At the r²SCAN level, the neutral V_S defect (next to 3 Nb) in PtNb2S4Se2 in C2/m (periodic cell with 27 atoms) shows a D(E) averaged from about 0.4 eV below to about 0.4 eV above E_F of 0.260 states/eV per atom. At the WC level, the zirconium gallium nitride Zr2GaN in P63/mmc shows a D(E) averaged from about 0.4 eV below to about 0.4 eV above E_F of 0.362 states/eV per atom. At the r2SCAN+SOC level, the Al_Ni defect in niobium nickel boride NbNiB2 in Pnma (with 25% aluminum) shows a D(E) averaged from about 0.4 eV below to about 0.4 eV above E_F of 0.289 states/eV per atom. According to r²SCAN, a neutral Co-on-Ga antisite in Fe3Co3Ga2 in Pmmm (32-atom cell) has a D(E) averaged from about 0.4 eV below to about 0.4 eV above E_F of 0.495 states/eV per atom, a spin polarization around the Fermi energy of -36.83 %, a net magnetic moment of the simulation cell (spin only) of 51.88 μB and a maximum site-projected spin moment of 2.978 μB. At the r²SCAN level, the neutral Y_Te defect in yttrium rhodium telluride Y6RhTe2 in P31m (periodic cell with 27 atoms) shows a D(E) averaged from about 0.4 eV below to about 0.4 eV above E_F of 0.904 states/eV per atom. According to HSE12s, the neutral Sb_Ga defect (5-fold site) in strontium platinum gallium antimonide Sr2Pt4Ga3Sb in P-4m2 (periodic cell with 30 atoms) has a D(E) averaged from about 0.4 eV below to about 0.4 eV above E_F of 0.327 states/eV per atom. At the v2-sregTM level, the Ta_Y defect in intermetallic YCo2Ga2 in I4/mmm (on 1 of 5 sublattice sites) shows a D(E) averaged from about 0.4 eV below to about 0.4 eV above E_F of 0.670 states/eV per atom. According to r2SCAN+rVV10, the neutral V_Si defect in CaFe2SiP in I4mm (periodic cell with 25 atoms) (remark: doubtful: the cells may be in different spin or electronic states, so their differences needn't come from the stated change) has a D(E) averaged from about 0.4 eV below to about 0.4 eV above E_F of 0.522 states/eV per atom and a net magnetic moment of the simulation cell (spin only) of 9.796 μB. At the r2SCAN-L level, the I_Te defect (next to 3 Cu and 2 Ti) in a sheet of copper titanium telluride Cu2TiTe3 (with 8.33% iodine) shows a D(E) averaged from about 0.4 eV below to about 0.4 eV above E_F of 0.480 states/eV per atom. According to HSE12, intermetallic Mg3Al13 in Amm2 has a D(E) averaged from about 0.4 eV below to about 0.4 eV above E_F of 0.295 states/eV per atom. According to r2SCAN+D3(BJ)+SOC, ordered Ta0.875Nb0.125N in P-6m2 has a D(E) averaged from about 0.4 eV below to about 0.4 eV above E_F of 0.158 states/eV per atom and a ΔH_mix relative to NbN (P63/mmc) and TaN (P63/mmc) of -1.913 meV/atom. At the GGA-PBEsol level, Hf2Ti3Al2C3 in R3m shows a D(E) averaged from about 0.4 eV below to about 0.4 eV above E_F of 0.338 states/eV per atom. According to SOGGA, Zr substituting for Ir in IrSn2 in Fm-3m (1 in 8) has a D(E) averaged from about 0.4 eV below to about 0.4 eV above E_F of 0.455 states/eV per atom. At the SCAN level, ordered Sn0.5SiGe1.5C in Pmm2 shows a D(E) averaged from about 0.4 eV below to about 0.4 eV above E_F of 0.272 states/eV per atom. According to GGA-PBEsol, the P_N defect in CrWCN in P3m1 (on 1 of 9 sublattice sites) has a D(E) averaged from about 0.4 eV below to about 0.4 eV above E_F of 0.492 states/eV per atom. At the HSE level, the Si_Ge defect in manganese gallium germanide MnGaGe in P4/nmm (on 1 of 8 sublattice sites) shows a D(E) averaged from about 0.4 eV below to about 0.4 eV above E_F of 0.269 states/eV per atom, a spin polarization around the Fermi energy of -3.02 %, a net magnetic moment of the simulation cell (spin only) of 30.12 μB and a maximum site-projected spin moment of 4.017 μB. At the r2SCAN+D3(BJ) level, the zirconium vanadium telluride Zr3VTe8 in R-3m shows a D(E) averaged from about 0.4 eV below to about 0.4 eV above E_F of 0.391 states/eV per atom, a spin polarization around the Fermi energy of 45.06 % and a maximum site-projected spin moment of 1.869 μB. According to vdW-DF, the La_Ca defect in intermetallic Ba3CaPd in R-3m (on 1 of 7 sublattice sites) has a D(E) averaged from about 0.4 eV below to about 0.4 eV above E_F of 0.970 states/eV per atom. According to vdW-DF2, the neutral V_Al defect (site 3 of 6) in intermetallic PtNiCu2Al6 in P3m1 (periodic cell with 30 atoms) has a D(E) averaged from about 0.4 eV below to about 0.4 eV above E_F of 0.230 states/eV per atom. According to rev-vdW-DF2, W substituting for V in Ti2V2GeSi in P4mm (1 in 8) has a D(E) averaged from about 0.4 eV below to about 0.4 eV above E_F of 0.584 states/eV per atom. According to LDA, intermetallic Sr2AuAl7 in P4mm has a D(E) averaged from about 0.4 eV below to about 0.4 eV above E_F of 0.309 states/eV per atom. According to r2SCAN+rVV10, the hafnium indium telluride Hf4InTe8 in R-3m has a D(E) averaged from about 0.4 eV below to about 0.4 eV above E_F of 0.329 states/eV per atom. According to r²SCAN, the neutral V_Ga defect (site 1 of 3) in intermetallic Y2Pd3Ga4Al in P-4m2 (periodic cell with 30 atoms) has a D(E) averaged from about 0.4 eV below to about 0.4 eV above E_F of 0.441 states/eV per atom. At the r²SCAN level, the neutral V_Zr defect (site 2 of 3) in zirconium tantalum tungsten carbide Zr3Ta2WC6 in P1 (periodic cell with 36 atoms) shows a D(E) averaged from about 0.4 eV below to about 0.4 eV above E_F of 0.244 states/eV per atom. According to r2SCAN+rVV10+SOC, Ge5Si2C in Pm has a D(E) averaged from about 0.4 eV below to about 0.4 eV above E_F of 0.092 states/eV per atom. At the r²SCAN level, the Sr_Ba defect in intermetallic BaNi3Ga2 in P-1 (on 1 of 4 sublattice sites) shows a D(E) averaged from about 0.4 eV below to about 0.4 eV above E_F of 0.642 states/eV per atom. According to r2SCAN+D3(BJ)-ATM, the Sn_Au defect in fluorite-type gold dialuminide (with 7.69% tin) has a D(E) averaged from about 0.4 eV below to about 0.4 eV above E_F of 0.246 states/eV per atom. At the r²SCAN level, the Hf_Pt defect in fluorite-type PtIn2 (on 1 of 8 sublattice sites) shows a D(E) averaged from about 0.4 eV below to about 0.4 eV above E_F of 0.399 states/eV per atom. At the r2SCAN+D3(BJ)+SOC level, vanadium on the Ta site (site 2 of 2) in tantalum niobium tungsten silicide Ta2NbWSi8 in P2/m (on 1 of 8 sublattice sites) shows a D(E) averaged from about 0.4 eV below to about 0.4 eV above E_F of 0.232 states/eV per atom. According to r2SCAN+SOC, C substituting for N (site 1 of 6) in Ga2B5N6P in R3m (4.17% C) has a D(E) averaged from about 0.4 eV below to about 0.4 eV above E_F of 0.018 states/eV per atom. According to r²SCAN, the C_B defect in alpha-molybdenum diboride in P6/mmm (on 1 of 16 sublattice sites) has a D(E) averaged from about 0.4 eV below to about 0.4 eV above E_F of 0.443 states/eV per atom. At the r2SCAN-L level, TaIr in Pmma shows a D(E) averaged from about 0.4 eV below to about 0.4 eV above E_F of 0.776 states/eV per atom.